Calculated properties

- eta-Hf4Co2N: a learned potential, on slabs that it relaxed and DFT didn't weighted surface energy ⟨γ⟩ from the Wulff construction (slabs optimised with an ML potential, not with DFT) 2.61 J/m², surface area share of the dominant form in the equilibrium morphology (slabs relaxed by ML potential, not DFT) 24 %, equilibrium crystal shape (ECS) flatness (slabs relaxed by ML potential, not DFT) 1, elongation of the Wulff construction from slabs optimized with a machine learning interatomic potential but not with DFT 1, Wulff shape sphericity (MLIP-relaxed slabs, no DFT relaxation) 0.99
- Al3VO6 (P21/m): r2SCAN+U shear modulus μ 91 GPa, Young's modulus of elasticity 235 GPa
- In23CmAs8Se24 (Cm): r2SCAN+rVV10 (remark: the magnetic order is undecided) largest site-resolved magnetic moment 6.69 Bohr magnetons, net magnetization 0.05 T, energetic preference for ferromagnetism over the lowest-lying alternative ordering 0.0 meV per magnetic atom
- La3B3N (C2/m): r2SCAN meta-GGA (remark: the magnetic order is undecided) largest site-resolved magnetic moment 0.06 Bohr magnetons, net magnetization 0.04 T, Fermi-level spin polarization magnitude 30 %
- B3AsP2 (P3m1), H in an interstitial position: the study of a defect (r2SCAN, against HSE06's band edges) ΔHf of the defect at EF = E_VBM + Eg/2 in its most favorable growth limit 2.99 eV
- SrMgGe (P4/nmm): r2SCAN meta-GGA magnetic moment per atom 0.00 Bohr magnetons per atom
- CsLi3Pt8Al16 (R-3m): r2SCAN meta-GGA bulk modulus B 91 GPa
- (010)-oriented orthorhombic CaTiO3 surface: r2SCAN meta-GGA surface energy 1.15 J/m²